Q: What does r2SCAN+rVV10 give for Na₂DyHoTe₄ (P2/m)?
A: The nearest-neighbour Ho–Te distance is 3.06 Å, the nearest-neighbour Dy–Te distance is 3.07 Å and the nearest-neighbour Na–Te distance is 3.20 Å.

Q: What does r2SCAN+U+rVV10 give for Cs₃K₃MnCl₈ (R-3m)?
A: The nearest-neighbour Mn–Cl distance is 2.60 Å, the nearest-neighbour K–Cl distance is 3.08 Å and the nearest-neighbour Cs–Cl distance is 3.38 Å.

Task: estimate the DFT-r2SCAN result for Cu₄(PO₄)₃ (P-1).
Answer: nearest-neighbour P–O distance 1.51 Å and nearest-neighbour Cu–O distance 1.82 Å

Q: What does r2SCAN+rVV10 give for CsRbGeOSe2 (P-1)?
A: The nearest-neighbour Ge–O distance is 1.84 Å, the nearest-neighbour Ge–Se distance is 2.29 Å, the nearest-neighbour Rb–O distance is 2.77 Å and the nearest-neighbour Cs–O distance is 3.04 Å.

Task: estimate the DFT-r2SCAN result for Co5Ni5Pt2 (C2/m).
Answer: nearest-neighbour Co–Ni distance 2.42 Å, closest Ni–Ni contact distance 2.44 Å, closest Co–Co contact distance 2.46 Å and nearest-neighbour Ni–Pt distance 2.50 Å

Q: What does r2SCAN+rVV10 give for Cs3NaPt2(CN)8·3H2O (C2/c)?
A: The nearest-neighbour O–H distance is 0.97 Å, the nearest-neighbour C–N distance is 1.16 Å, the nearest-neighbour Pt–C distance is 1.97 Å, the nearest-neighbour Na–O distance is 2.32 Å, the nearest-neighbour Cs–O distance is 2.98 Å and the nearest-neighbour Cs–N distance is 3.13 Å.

Task: estimate the DFT-r2SCAN result for Co₂HfIn (Fm-3m).
Answer: nearest-neighbour Co–Hf distance 2.71 Å and nearest-neighbour Co–In distance 2.71 Å

Q: What does DFT-r2SCAN give for YCuO₃ (P6₃cm)?
A: The nearest-neighbour Cu–O distance is 1.80 Å and the nearest-neighbour Y–O distance is 2.27 Å.

Task: estimate the DFT-r2SCAN result for SrY₃Pt₈ (P3m1).
Answer: closest Pt–Pt contact distance 2.69 Å, nearest-neighbour Y–Pt distance 3.15 Å and nearest-neighbour Sr–Pt distance 3.20 Å

Task: estimate the DFT-r2SCAN result for Sr4Pt3Ge (Pmm2).
Answer: nearest-neighbour Pt–Ge distance 2.48 Å, closest Pt–Pt contact distance 2.75 Å and nearest-neighbour Sr–Pt distance 3.07 Å

Task: estimate the DFT-r2SCAN result for Nb₆GeSb (Pm-3).
Answer: closest Nb–Nb contact distance 2.58 Å, nearest-neighbour Nb–Ge distance 2.91 Å and nearest-neighbour Nb–Sb distance 2.92 Å

Q: What does r2SCAN+U give for Cu₂MnCr₃O₈ (R-3m)?
A: The nearest-neighbour Mn–O distance is 1.93 Å, the nearest-neighbour Cu–O distance is 1.95 Å and the nearest-neighbour Cr–O distance is 1.98 Å.